First-principles data

orthorhombic LaRh5As3 (Cmcm) was studied in r2SCAN meta-GGA, where its formation energy equals -0.75 eV per atom.
CaY2ZrO6 (R3) was studied in HSE06 hybrid DFT, where its calculated band gap equals 6.35 eV.
Within HSEsol, orthorhombic Cs2AlH3 (Cmcm) is found to have a calculated least direct gap of 1.30 eV, a density of 3.13 g/cm³ and an energy above competing phases of 35 meV/atom.
tetragonal Mo5Ge3 (I4/mcm) was studied in r2SCAN meta-GGA, where its bulk modulus equals 231 GPa.
orthorhombic SbO2F (Pnma) was studied in DFT (PBEsol), where its formation energy equals -1.57 eV per atom.
Fe11Al5O24 (P1) was studied in r2SCAN meta-GGA, where its volume equals 10.2 Å³ per atom.
Within r2SCAN meta-GGA, Ca2ZnBi2 (Pmma) is found to have a formation energy of -0.76 eV per atom.
trigonal Tl5Be3F11 (P3m1) was studied in r²SCAN+rVV10, where its net magnetic moment equals 0.00 μB per atom.